DFT results

| Formula | System | Method | Remark | In 3d5/2 CLS relative to the substrate component [eV] |
|---|---|---|---|---|
| clean amorphous InGaZnO4 | In atom (in C4H10In; bonded to 2 C, and to 2 O of the surface) of reacted InEt3 (split into C4H10In (on O) and C2H5 (on In)), θ = 0.86 nm⁻² | HSE06 ΔSCF on r2SCAN+rVV10 geometries | its lab check passed, but had no case like this; one small patch, and a learned potential made the glass; other products may be lower | -0.26 |